Calculated properties

[DFT (PBEsol)] amorphous solid Co35Mo65, quenched from the melt, started from a ferromagnetic spin configuration (remark: a learned potential made the glass): typical distance from Co to the nearest Co = 2.39 Å, typical distance from Co to the nearest Mo = 2.42 Å, typical distance from Mo to the nearest Mo = 2.56 Å
[DFT (PBEsol)] amorphous solid Co50Ta50, quenched from the melt, started from a ferromagnetic spin configuration (remark: a learned potential made the glass): typical distance from Co to the nearest Co = 2.39 Å, typical distance from Co to the nearest Ta = 2.42 Å, typical distance from Ta to the nearest Ta = 2.82 Å